Computed values

Task: estimate the DFT-PBEsol result for a (10-10)-oriented surface of hafnium silicate (P63mc, No. 186) (thickness t = 5.1 Å).
Answer: ionization potential (IP) 7.68 eV

Task: estimate the PET-MAD-S 1.6 (machine-learned potential) result for Ru2Pt (Immm, No. 71).
Answer: V/N 14.0 Å³ per atom

Q: What does DFT-PBEsol give for an In atom occupying a Ge lattice site in WGeSi (I4mm, No. 107) (1 in every 9 substituted)?
A: The mean density of states in a window of roughly ±0.4 eV centred on EF is 0.222 states/eV per atom.

Q: What does DFT-r2SCAN give for a (11-20)-oriented surface of NiCu (P-6m2, No. 187) (thickness t = 6.2 Å)?
A: The magnetic moment per atom is 0.30 μB per atom.